Simulation summary

compound	space group	method	volume [Å³/atom]
monoclinic C10H16ClNO	P2_1	r2SCAN+rVV10	9.0
orthorhombic K5(PO4)F2	Amm2	r2SCAN	17.8
tetragonal TiIr4Zn2Sn	P4/mmm	r2SCAN	14.7
orthorhombic BaCoGa2	Cmcm	r2SCAN	22.7
orthorhombic Li2SbBS4	Pmn2_1	r2SCAN	19.0
orthorhombic ScMn6Ga6	Imm2	r2SCAN	15.2
tetragonal AcZnAsO	P4/nmm	r2SCAN	20.4
hexagonal LuPtIn	P-62m	r2SCAN	20.8
tetragonal SrPd8Ga4	I4/mmm	r2SCAN	16.1
monoclinic Ba8MgAu4	C2/m	r2SCAN	44.0
tetragonal VFe2Pt	P4/mmm	r2SCAN	13.1
tetragonal Sr2CaRh4Sb3	P-4m2	r2SCAN	22.4